Calculated properties

TiW18O38 (C2/m) / r2SCAN+U / largest atomic moment 1.02 μB / magnetisation 0.00 T / size of the spin polarisation at Fermi level 0.00 %
O13P2W3 (P-1, No. 2) / r2SCAN+rVV10 (remark: the magnetic order is undecided) / largest atomic moment 0.27 μB / magnetisation 0.06 T / size of the spin polarisation at Fermi level 40 % / lead of parallel spins over the best other order 1 meV per magnetic atom